We ran PBEsol on PdPtSb<sub>4</sub> (space group Imma) and found that its volume per atom is 23 A^3/atom. We ran PBEsol on Pt<sub>3</sub>Ta (space group I4/mmm) and found that its c<sub>33</sub> is 398.4 GPa, its c<sub>44</sub> is 143.8 GPa, its VRH Poisson's ratio is 0.318, its longitudinal sound velocity v<sub>l</sub> (polycrystalline) is 4.670 km/s, its speed of sound (shear waves, polycrystal) is 2.413 km/s and its Debye temperature derived from elastic moduli is 323.2 K.